Calculated properties

| compound | case | functional | remark | result |
|---|---|---|---|---|
| amorphous InZnO_x (In/Zn = 1/1) | O atom (bonded to 3 In and 1 Zn; 3.93 Å from the defect) at an O vacancy holding two H (charge 0; as two H on metals; the missing O was bonded to 4 In; nearest metals In at 2.1 Å, In at 2.2 Å, In at 2.2 Å, In at 2.3 Å and Zn at 3.5 Å) | HSE06 on r2SCAN geometries | such values missed their lab check; a learned potential made the glass | nuclear quadrupole coupling constant C_Q of ¹⁷O 1.64 MHz |
| amorphous indium gallium zinc oxide with an atomic ratio of In:Ga:Zn = 4:2:3 | O atom (bonded to 2 In and 1 Zn at 1.80 to 2.14 Å), quenched sample no. 1, free of defects | HSE06 on r2SCAN geometries | such values missed their lab check; a learned potential made the glass | nuclear quadrupole coupling constant C_Q of ¹⁷O 5.96 MHz |
| a-InGaZnO4 obtained at a quenching rate of 270 K ps⁻¹ | O atom (bonded to 1 In and 2 Zn; to 1 In, 1 Ga and 2 Zn without the defect; 3.06 Å from the defect) at an O vacancy (charge +2; the missing O was bonded to 1 In, 1 Ga and 1 Zn; nearest metals In at 2.6 Å, Zn at 2.7 Å, Zn at 2.8 Å, Ga at 2.9 Å and In at 3.1 Å) | HSE06 on r2SCAN geometries | such values missed their lab check; a learned potential made the glass; includes a lasting rearrangement of the glass | nuclear quadrupole coupling constant C_Q of ¹⁷O 4.36 MHz |
| amorphous InGaO_x (In/Ga = 1/1) | O atom (bonded to 3 In and 1 Ga; 2.59 Å from the defect) at an O vacancy holding two H (charge +2; as one H on metal and a hydroxyl; the missing O was bonded to 2 In and 1 Ga; nearest metals Ga at 1.9 Å, In at 2.3 Å, In at 2.3 Å, Ga at 3.6 Å and In at 3.7 Å) | LAK on r2SCAN geometries | such values missed their lab check; a learned potential made the glass | nuclear quadrupole coupling constant C_Q of ¹⁷O -1.91 MHz |
| amorphous In-Ga-Zn oxide (In:Ga:Zn = 5:1:3) | O atom (bonded to 2 In and 2 Zn; 3.28 Å from the defect) at interstitial H (charge -1; as a hydroxyl; nearest metals Zn at 2.5 Å, Zn at 2.6 Å, Zn at 2.6 Å, In at 2.9 Å and In at 2.9 Å) | LAK on r2SCAN geometries | such values missed their lab check; a learned potential made the glass; metals trap two of the electrons, and in HSE06 such forms are almost never as stable as charge +1; includes a lasting rearrangement of the glass; the sign means little, as η is near 1 | nuclear quadrupole coupling constant C_Q of ¹⁷O -1.72 MHz |
| amorphous indium gallium zinc oxide with an atomic ratio of In:Ga:Zn = 3:1:2 | O atom (bonded to 1 In, 1 Ga and 1 Zn; 3.92 Å from the defect) at an O vacancy holding one H (charge -1; as H on metal; the missing O was bonded to 3 In; nearest metals In at 1.5 Å, In at 2.2 Å, Ga at 2.5 Å, In at 2.7 Å and In at 3.5 Å) | HSE06 on r2SCAN geometries | such values missed their lab check; a learned potential made the glass; it may ionize in a larger cell; metals trap two of the electrons, and in HSE06 such forms are almost never as stable as charge +1; includes a lasting rearrangement of the glass | nuclear quadrupole coupling constant C_Q of ¹⁷O 5.42 MHz |
| amorphous indium gallium zinc oxide with an atomic ratio of In:Ga:Zn = 1:3:6 | O atom (bonded to 1 In, 1 Ga and 2 Zn; 2.93 Å from the defect) at an O vacancy (charge +2; the missing O was bonded to 1 In, 2 Ga and 1 Zn; nearest metals Zn at 2.3 Å, In at 2.6 Å, Ga at 2.8 Å, Ga at 2.9 Å and Ga at 3.1 Å) | HSE06 on r2SCAN geometries | such values missed their lab check; a learned potential made the glass | nuclear quadrupole coupling constant C_Q of ¹⁷O 2.05 MHz |
| amorphous indium gallium zinc oxide with an atomic ratio of In:Ga:Zn = 5:1:6 | O atom (bonded to 3 In and 1 Ga; 3.44 Å from the defect) at an O vacancy (charge 0; the missing O was bonded to 1 In, 1 Ga and 2 Zn; nearest metals Ga at 1.7 Å, In at 1.8 Å, Zn at 1.9 Å, Zn at 2.8 Å and Zn at 2.9 Å) | LAK on r2SCAN geometries | such values missed their lab check; a learned potential made the glass; the sign means little, as η is near 1 | nuclear quadrupole coupling constant C_Q of ¹⁷O -1.44 MHz |
| amorphous indium gallium zinc oxide with an atomic ratio of In:Ga:Zn = 2:1:1 | O atom (bonded to 2 In and 2 Zn; 3.21 Å from the defect) at interstitial H (charge +1; as a hydroxyl; nearest metals Ga at 2.4 Å, In at 2.5 Å, Zn at 2.6 Å, In at 2.6 Å and Zn at 3.0 Å) | LAK on r2SCAN geometries | such values missed their lab check; a learned potential made the glass | nuclear quadrupole coupling constant C_Q of ¹⁷O 0.96 MHz |
| amorphous indium gallium zinc oxide with an atomic ratio of In:Ga:Zn = 1:4:1 | O atom (bonded to 3 Ga; 3.56 Å from the defect) at an O vacancy (charge 0; the missing O was bonded to 3 Ga; nearest metals Ga at 1.4 Å, Ga at 1.6 Å, Ga at 2.1 Å, Ga at 2.8 Å and Ga at 3.4 Å) | LAK on r2SCAN geometries | such values missed their lab check; a learned potential made the glass | nuclear quadrupole coupling constant C_Q of ¹⁷O 5.58 MHz |
| amorphous indium gallium zinc oxide with an atomic ratio of In:Ga:Zn = 10:1:1 | O atom (bonded to 3 In; 2.78 Å from the defect) at an O vacancy holding one H (charge +1; as H on metal; the missing O was bonded to 3 In; nearest metals In at 2.1 Å, In at 2.2 Å, In at 2.3 Å, In at 3.5 Å and In at 3.8 Å) | LAK on r2SCAN geometries | such values missed their lab check; a learned potential made the glass | nuclear quadrupole coupling constant C_Q of ¹⁷O 4.88 MHz |
| amorphous InZnO_x (In/Zn = 1/3) | O atom (bonded to 4 Zn; 3.09 Å from the defect) at an O vacancy holding one H (charge +1; as H on metal; the missing O was bonded to 2 In and 1 Zn; nearest metals Zn at 1.8 Å, In at 2.1 Å, Zn at 2.7 Å, In at 2.7 Å and Zn at 2.9 Å) | HSE06 on r2SCAN geometries | such values missed their lab check; a learned potential made the glass; includes a lasting rearrangement of the glass | nuclear quadrupole coupling constant C_Q of ¹⁷O 1.28 MHz |
| amorphous Ga2O3 (a-Ga2O3) | O atom (bonded to 3 Ga at 1.82 to 2.01 Å) (the lower in coupling of 2 such), quenched sample no. 4, free of defects | r2SCAN | such values missed their lab check; a learned potential made the glass | nuclear quadrupole coupling constant C_Q of ¹⁷O 5.68 MHz; asymmetry η_Q of the quadrupole coupling tensor 0.52 |
| amorphous In-Ga-Zn oxide (In:Ga:Zn = 2:2:1) | O atom (bonded to 1 In, 1 Ga and 1 Zn; 3.95 Å from the defect) at interstitial H (charge -1; as H on metal; nearest metals Ga at 1.8 Å, In at 1.9 Å, Ga at 2.8 Å, In at 3.1 Å and In at 3.3 Å) | HSE06 on r2SCAN geometries | such values missed their lab check; a learned potential made the glass; usually not the lowest form at this charge | nuclear quadrupole coupling constant C_Q of ¹⁷O 4.48 MHz |
| amorphous indium gallium zinc oxide with an atomic ratio of In:Ga:Zn = 1:3:2 | O atom (bonded to 1 Ga and 2 Zn; 3.56 Å from the defect) at interstitial H (charge +1; as a hydroxyl; nearest metals Ga at 2.4 Å, Ga at 2.5 Å, Ga at 2.5 Å, Ga at 2.7 Å and In at 3.2 Å) | r2SCAN | such values missed their lab check; a learned potential made the glass | nuclear quadrupole coupling constant C_Q of ¹⁷O 5.17 MHz; asymmetry η_Q of the quadrupole coupling tensor 0.05 |
| amorphous In-Ga-Zn oxide (In:Ga:Zn = 4:1:1) | O atom (bonded to 3 In and 1 Zn; 3.79 Å from the defect) at an O vacancy holding one H (charge -1; as H on metal; the missing O was bonded to 2 In, 1 Ga and 1 Zn; nearest metals Zn at 1.8 Å, In at 1.8 Å, Zn at 2.5 Å, In at 2.7 Å and In at 3.5 Å) | HSE06 on r2SCAN geometries | such values missed their lab check; a learned potential made the glass; it may ionize in a larger cell; metals trap two of the electrons, and in HSE06 such forms are almost never as stable as charge +1; the sign means little, as η is near 1 | nuclear quadrupole coupling constant C_Q of ¹⁷O 3.06 MHz |